| Formula | System | Functional | Remark | Initial-state O 1s core-level shift (CLS) from the mean O binding energy in the defect-free film [eV] | O 1s binding energy shift in the initial-state approximation, relative to the same atom without the defect [eV] |
|---|---|---|---|---|---|
| amorphous InGaZnO4 generated with a cooling rate of 3 K/ps | O atom (bonded to 2 In and 1 Ga; 3.57 Å from the defect) at interstitial H (charge -1; as a hydroxyl; nearest metals Zn at 2.5 Å, In at 2.6 Å, In at 2.7 Å, In at 2.7 Å and In at 2.7 Å) | r2SCAN | not checked against measurements; a learned potential made the glass; metals trap two of the electrons, and in HSE06 such forms are almost never as stable as charge +1; includes a lasting rearrangement of the glass; without the cell's charged background, about 0.2 eV higher per unit of positive charge; with the core hole its sign may differ | -0.20 | -0.04 |